Computed values

Cs2Ac2NpS6 (C2/m, monoclinic) | r2SCAN+rVV10 | electron density-of-states effective mass: 8.0 m0 | effective density of states in the conduction band at room temperature: 5.7e+20 per cm³ | separation between the lowest conduction band and the next one of the same spin: 0.00 eV | opposite-spin CB edge relative to the overall CB minimum: 0.62 eV | m_h*: 5.8 m0 | valence band DOS mass: 6.6 m0
Sr3Bi2Te2S4 (R-3m, rhombohedral) | r2SCAN+rVV10 | distance to the convex hull: 12 meV per atom | E_coh: 4.07 eV/atom | density: 5.45 g/cm^3 | energy of formation including the spin-orbit interaction: -1.457 eV/atom
CaCo12B6 (R-3m, rhombohedral) | r²SCAN | average QTAIM charge of Ca: 1.44 e | average QTAIM charge of Co: 0.07 e | average QTAIM charge of B: -0.37 e
CaTi2O2(PO4)2 (Fdd2) | r²SCAN | d_NN(P–O): 1.53 Å | d_NN(Ti–O): 1.70 Å | d_NN(Ca–O): 2.38 Å
La(OH)Se (P21/m, monoclinic) | r²SCAN | 5d orbital population per La atom (occupied states): 1.4 | centroid of the occupied La 5d PDOS (E_VBM = 0): -2.75 eV | 4f orbital population per La atom (occupied states): 0.2 | centroid of the occupied La 4f PDOS (E_VBM = 0): -1.58 eV | 2p orbital population per O atom (occupied states): 4.8 | centroid of the occupied O 2p PDOS (E_VBM = 0): -4.19 eV
La2Pd4AsP3 (P-4m2, tetragonal) | r²SCAN | unscreened plasma frequency: 3.91 eV | √⟨v_F²⟩: 6.01 ×10⁵ m/s | interconnect figure of merit ρλ: 19.9 ×10⁻¹⁶ Ω m² | ħω_p,min: 2.73 eV | highest plasma frequency ω_p in any direction: 4.39 eV | product of bulk resistivity and mean free path (ρ_0λ) along the optimal axis: 15.5 ×10⁻¹⁶ Ω m²
Rh2IrZn9 (P-1) | r²SCAN | Re ε_r at 633 nm wavelength: -2.4 | dielectric loss factor ε″ at 633 nm wavelength: 18
inverse perovskite Ti3InN | r²SCAN | volume per atom: 14.8 A^3/atom